C14H12F2N2O3 (P-1, triclinic) by r2SCAN+rVV10 -> mean Bader charge on carbon atoms 0.36 e, mean Bader charge on hydrogen atoms 0.23 e, mean Bader charge on oxygen atoms -1.25 e, mean Bader charge on nitrogen atoms -1.29 e, mean Bader charge on fluorine atoms -0.69 e